Ca₅Ge₃O₁₁ (space group C2/m); DFT-r2SCAN; depth of the self-trapped hole's level: 2.73 eV; hole self-trapping energy: 1.07 eV
SbC₂N₂F₅ (space group Cmcm); r2SCAN+rVV10; depth of the self-trapped hole's level: 3.22 eV; hole self-trapping energy: 0.88 eV
AgTeO₃ (space group P2₁/c); DFT-r2SCAN; depth of the self-trapped hole's level: 1.15 eV; hole self-trapping energy: 0.51 eV
barium metaniobate (space group P4); DFT-r2SCAN; depth of the self-trapped hole's level: 2.20 eV; hole self-trapping energy: 0.77 eV
Ba6Ga10Al2O23(O2) (space group C2); DFT-r2SCAN; depth of the self-trapped hole's level: 3.28 eV; hole self-trapping energy: 1.57 eV
K19BaO(CN2)8F3 (space group Cm); r2SCAN+rVV10; depth of the self-trapped hole's level: 2.14 eV; hole self-trapping energy: 1.06 eV
bismuth arsenate (space group P2₁/m); r2SCAN+rVV10; depth of the self-trapped hole's level: 1.36 eV; hole self-trapping energy: 0.25 eV
Sr2Si3O8 (space group P21/c); DFT-r2SCAN; depth of the self-trapped hole's level: 2.86 eV; hole self-trapping energy: 1.28 eV; depth of the level of a hole self-trapped on O: 2.86 eV
NaAgGeF₆ (space group Pnn2); DFT-r2SCAN; depth of the self-trapped hole's level: 3.45 eV; hole self-trapping energy: 1.66 eV
SrTi₃O₇ (space group Cm); DFT-r2SCAN; depth of the self-trapped hole's level: 1.72 eV; hole self-trapping energy: 0.62 eV
Na₃Ge₃TaSi₂O₁₄ (space group P1); DFT-r2SCAN; depth of the self-trapped hole's level: 2.58 eV; hole self-trapping energy: 1.04 eV
Be₈BCl₃F₁₆ (space group P6/m); r2SCAN+rVV10; depth of the self-trapped hole's level: 2.11 eV; hole self-trapping energy: 0.81 eV
Na₂MgI₂Br₂ (space group Cmmm); r2SCAN+rVV10; depth of the self-trapped hole's level: 1.51 eV; hole self-trapping energy: 0.53 eV
Na₃ErI₆ (space group C2); r2SCAN+rVV10; depth of the self-trapped hole's level: 1.58 eV; hole self-trapping energy: 0.39 eV
ZrTa₂O₇ (space group Cm); DFT-r2SCAN; depth of the self-trapped hole's level: 2.33 eV; hole self-trapping energy: 0.93 eV
Zn3Mo2O9 (space group P21/m); DFT-r2SCAN; depth of the self-trapped hole's level: 0.92 eV; hole self-trapping energy: 0.36 eV
calcium orthogermanate (space group Pnma); DFT-r2SCAN; depth of the self-trapped hole's level: 2.01 eV; hole self-trapping energy: 0.77 eV
Sm(HSeO₃)(SeO₃)·2H₂O (space group P2₁2₁2₁); r2SCAN+rVV10; depth of the self-trapped hole's level: 2.79 eV; hole self-trapping energy: 1.15 eV
tellurium hexafluoride (space group R3̄); r2SCAN+rVV10; depth of the self-trapped hole's level: 3.34 eV; hole self-trapping energy: 1.06 eV
pertechnetyl fluoride (space group P2₁/c); r2SCAN+rVV10; depth of the self-trapped hole's level: 1.47 eV; hole self-trapping energy: 0.53 eV
C₆H₅O₃N (space group P2₁); r2SCAN+rVV10; depth of the self-trapped hole's level: 1.82 eV; hole self-trapping energy: 0.85 eV